First-principles data

Crystal; Space group; Case; experimental value; Method; Remark; E_vac − E_CBM [eV]
α-cristobalite germanium oxide(001) surface; -; 11.0 Å thick layer; -; PBE+D3(BJ); -; 5.99
HfSnS₄(110) surface; Imma; 10.3 Å thick layer; -; HSE06@PBE; -; 4.85
Al₂GaP₂As(11-20) surface; P3m1; 5.9 Å thick layer; -; GGA-PBE; -; 4.99
indium(III) arsenide (InAs); -; (110) slab, ≈9 Å thick, As → Sb substitution at the outermost As sites; -; PBE+D3(BJ); -; 3.79
Al2Cl5F; -; sheet; -; HSE06@PBE; doubtful; 1.97
elemental silicon (Si); -; (111) face, H-terminated 9.4 Å slab; -; rSCAN; -; 3.69
AgCuCl₂(11-20) surface; P3m1; 5.9 Å thick layer; -; GGA-PBEsol; -; 4.11
stishovite (silicon dioxide); -; (001) face, 4.0 Å thick layer; SiO2 (amorphous): electron affinity 0.9 eV (300 K, approximate); HSE06@PBE; -; 4.60
BiAsSeTe₂; R3m; freestanding sheet, 2 ML; -; PBE+D3(BJ); doubtful; 4.55
In2NAs; R3m; (11-20) surface, 3.9 Å film; -; LDA; -; 4.09
zinc-blende SiGe; F-43m; (110) surface, 3.9 Å film, hydrogen-capped; -; GGA-PBE; -; 2.68
WMo₃O₁₂; Cm; freestanding sheet, 2 ML; -; GGA-PBE; doubtful; 7.49
CrIBr₂; -; freestanding sheet; -; GGA-PBEsol; -; 4.52
Si₃H; -; freestanding sheet; -; WC; -; 3.78
4H-carborundum(10-10) surface; P6₃mc; H-terminated 5.3 Å slab; -; LDA; -; 2.18
1T-HfS2; P-3m1; sheet, 3 layers; -; LDA; -; 5.50